First-principles data

DFT-r2SCAN predicts that Hf$_3$Cu$_2$Al$_3$ (space group Cmcm, No. 63) has a DOS at E$_F$ with SOC of 0.62 per eV per atom and an E$_{coh}$ (SOC) of 4.97 eV/atom. r2SCAN+rVV10 predicts that C14H8N2O6U (space group P-1) has an occupation n_2p per N atom of 3.2, a centroid of the occupied N 2p PDOS (E$_{VBM}$ = 0) of -4.18 eV, an occupation n_1s per H atom of 0.7, a centroid of the occupied H 1s PDOS (E$_{VBM}$ = 0) of -5.85 eV, an occupation n_6d per U atom of 1.7 and a centroid of the occupied U 6d PDOS (E$_{VBM}$ = 0) of -4.61 eV.